DFT results

The Mg–vacancy pair (Mg_C–V_C) in diamond (C) (charge -3, spin 1/2, about Ci symmetry, nucleus: C with 4 C at 1.53 to 1.55 Å, 2.42 Å from the atom with the most spin, mean of 4 alike) was studied in r2SCAN on HSE06 geometries (remark: in a test radical the isotropic part was over 25% off the all-electron value), where its carbon-13 contact hyperfine coupling equals 9.99 MHz and its ¹³C anisotropic hyperfine parameter b (A∥ = a + 2b) equals 1.81 MHz.

Within HSE06, Os on the Si site (Os_Si) in 4H-SiC (space group P6_3mc) (4H polytype, charge +1, spin 1/2, on the quasi-cubic site of Si, about Cs symmetry, nucleus: C with 4 Si at 1.87 to 1.89 Å, 4.38 Å from the atom with the most spin, mean of 2 alike) is found to have a carbon-13 contact hyperfine coupling of 2.18 MHz, a ¹³C anisotropic hyperfine parameter b (A∥ = a + 2b) of 0.87 MHz, a Voronoi atomic spin population ρ of 0.007 electrons and a N_p↑ − N_p↓ in the atom's PAW sphere of 0.004 electrons.